Simulation summary

tetragonal Mo$_2$MnB$_2$ in P4/mbm, tetragonal / DFT (PBEsol) / plasma energy (carriers by spin, each) 2.2 eV / states at Fermi level (carriers by spin, each) 0.23 per eV per atom / electron phonon coupling lambda (carriers by spin, each) 0.37 / transport electron phonon coupling (carriers by spin, each) 0.36
RhPtSb2 in P-3m1 / DFT (r2SCAN) / plasma energy (a) 6.5 eV / plasma energy (c) 5.9 eV